DFT results

## Al₆W₂Ti (#21)
PET-MAD-S 1.6 (machine-learned potential) results
E_f: -0.12 eV/atom

## SnNi₂La₂SiAs₂ (#99)
WC results
E_f: -0.80 eV/atom

## MnCaBa₂O₆ (#225)
DFT (PBEsol) results
atomic volume: 13.5 Å³/atom

## In₅Pd₄Mn (#123)
r2SCAN meta-GGA results
magnetic moment per atom: 0.36 Bohr magnetons per atom

## cubic perovskite barium metasilicate
rigid-ion Morse (force field) results
remark: without LO-TO splitting
ω_max(Γ): 740 cm-1

## Rh₂PuSi₂ (#139)
HSE06 hybrid DFT results
remark: not the ground state; doubtful: the cells may be in different spin or electronic states, so their differences needn't come from the stated change
density of electronic states g(E) within roughly 0.2 eV on either side of the Fermi level: 0.339 states/eV per atom
spin polarisation of the electronic states near the Fermi level: 9.40 %
highest spin moment of any atom: 4.839 μB

## Au2Ga (Fm-3m)
AM05 results
bulk modulus K: 117 GPa

## GaIn₃As₂Sb₂ (#42), (001) in-plane biaxial strain of +1.5%
PET-MAD-S 1.6 (machine-learned potential) results
atomic volume: 30.4 Å³/atom

## Zn₅MgSTe₃Se₂ (#6)
GLLB-SC results
electron effective mass m*: 0.14 mₑ

## In₄SiS₄ (#9), uniaxial strain ∥ [010]: -2%
SevenNet-l3i5 (machine-learned potential) results
E(ε) − E(0): 0.453 meV atom⁻¹
stress along the uniaxial loading direction (positive for tension): -0.273 GPa

## RuCr₂ (#227)
DFT-LDA results
atomic volume: 11.6 Å³/atom

## L12 Co₃Ti (#221), uniaxial strain ∥ [111]: -0.75%
DFT (PBEsol) results
mean Fermi velocity ⟨vF⟩: 2.438 10⁵ m/s

## B6As5Sb (Cm), +1% biaxial strain in the (001) plane
DFT (PBEsol) results
harmonic average of the effective mass of holes over crystal directions: 0.232 mₑ
E(ε) − E(0): 2.576 meV atom⁻¹
mean biaxial stress (tension positive): 2.883 GPa

## Al₂LuYO₆ (#164), uniaxial strain ∥ [11̄00]: -1%
TASK results
electron effective mass m*: 0.44 mₑ

## In₂K₃Br₅ (#139), (100) in-plane biaxial strain of -1.2%
HSE06 hybrid DFT results
computed E_gap: 2.28 eV

## Zn₄HgSe₂Te₃ (#160)
HSE06 hybrid DFT results
computed E_gap: 0.64 eV

## Pt₅LuAs (#123)
OFR2 results
atomic volume: 16.5 Å³/atom

## C₂HCl₅ (#14)
DD-RSH-CAM results
computed minimum direct band gap: 9.112 eV

## Sc2Te3 (Fmm2)
TASK results
computed E_gap: 1.10 eV

## SnAuPd (#216)
DFT (PBEsol) results
Im(ñ) at 589 nm: 2.912
Im(ñ) at 193 nm: 1.748
softest optical mode frequency at q = 0 (negative if unstable): 112.8 cm-1

## TaIrCo4 (F-43m)
mBEEF results
remark: doubtful
E_f: -0.20 eV/atom

## Ni₆PdIr₂Fe₃ (#25), (001) in-plane biaxial strain of -2.4%
DFT (PBEsol) results
magnetic moment per atom: 1.05 Bohr magnetons per atom

## Ga₂ZnCu₂S₅ (#8)
MACE-MPA-0+D3(BJ) (machine-learned potential) results
remark: without LO-TO splitting
ω_max(Γ): 371 cm-1

## NbTaAl₂O₈ (#8), (100) in-plane biaxial strain of -1%
SevenNet-0+D3(BJ) (machine-learned potential) results
atomic volume: 11.8 Å³/atom

## RhBaSi (#198)
DFT (PBEsol) results
atomic volume: 23.6 Å³/atom

## CoAgCu3 (R3m), -3% biaxial strain in the (0001) plane
PBEsol+DMFT results
highest long-lived on-site d-electron moment in the paramagnetic (PM) phase: 1.077 μB
largest unscreened (instantaneous) d-shell local moment: 1.699 μB
quasiparticle mass renormalisation: 2.799

## Ga₂In₂P₂AsSb (#5)
r2SCAN+rVV10 results
remark: doubtful: it includes the strain energy of another functional's geometry
E_f: -0.31 eV/atom

## TlSr₃ (#123), in the Sr₃Al lattice
HSE06 hybrid DFT results
remark: doubtful
density of electronic states g(E) within roughly 0.2 eV on either side of the Fermi level: 0.579 states/eV per atom
mean Fermi velocity ⟨vF⟩: 4.459 10⁵ m/s

## AlB₃P₃As (#8)
vdW-DF-C09 results
remark: doubtful: it includes the strain energy of another functional's geometry
E_f: -0.15 eV/atom

## Ca₂GeS₃ (#15)
r2SCAN meta-GGA results
harmonic average of the effective mass of holes over crystal directions: 0.791 mₑ
median of the optical transition energies: 5.156 eV

## C18H12P4 (P-1)
rVV10 results
E_f: 0.12 eV/atom

## Al₃Pt₄ErSr₂ (#115)
DFT (PBEsol) results
density of electronic states g(E) within roughly 0.2 eV on either side of the Fermi level: 0.911 states/eV per atom
spin polarisation of the electronic states near the Fermi level: -40.89 %
highest spin moment of any atom: 2.550 μB